We ran SevenNet-l3i5 (machine-learned potential) on Ti₃Ir₂NiAl₂Si [Amm2] (remark: without LO-TO splitting) and found that its highest zone-center phonon is 364 cm-1.